Simulation summary

Task: estimate the r2SCAN+rVV10 result for (0001)-oriented wurtzite AlN between short-circuited nickel-terminated NiSi2(001) electrodes (8 cation planes thick, fluorite-type NiSi2 strained to fit the film, abrupt single-domain model) (remark: not checked against measurements; an electrode reconstructed).
Answer: out-of-plane polarization at the film center normalized to the bulk value 98 %

Task: estimate the r2SCAN+rVV10 result for a parallel-plate capacitor of wurtzite-type Al0.67Sc0.33N(0001) with both Pd(111) plates grounded (8 cation planes thick, ordered alloy with zigzag chains of the rarer cation, fcc Pd strained to fit the film, abrupt single-domain model) (remark: not checked against measurements).
Answer: out-of-plane polarization at the film center normalized to the bulk value 98 %